Nb2CN in R-3m, neutral C interstitial, 28-atom cell / PBEsol / density of states within about 0.4 eV of the Fermi energy 0.337 states/eV per atom
Cs2SnI6 in Fm-3m, (111) surface, 6.7 Å film / r2SCAN+D3(BJ)-ATM / electron affinity χ 5.1 eV
NaCrO2 in C2/m, neutral sodium-on-chromium antisite, 32 atoms per supercell / rSCAN (remark: doubtful: the moment doesn't fit the electron count, so bands are partly filled on this k-mesh) / calculated max. energy gap near EF 2.144 eV / calculated energy of the lowest unoccupied state relative to the highest occupied state 0.000 eV
LiC in Immm, lithium-site calcium, 1-in-32 doping, with -1% equibiaxial strain parallel to (001) / PBE / ΔE_sub 1.0 eV
RhPt in P4/mmm, (110) surface, 3.8 Å film / PBEsol / density of states within about 0.2 eV of the Fermi energy 1.800 states/eV per atom
PdNiSi2 in P21/m, (001) face, 17.8 Å slab / r2SCAN / density of states within about 0.2 eV of the Fermi energy 0.347 states/eV per atom
ordered Hf0.25Zr0.75O2 in Pmm2, neutral oxygen monovacancy (site 2 of 6), pure-element reservoirs, 24-atom supercell / PBE / defect formation energy 5.9 eV
Zr6Co7Al16 in Fm-3m / LDA / density of states within about 0.4 eV of the Fermi energy 0.723 states/eV per atom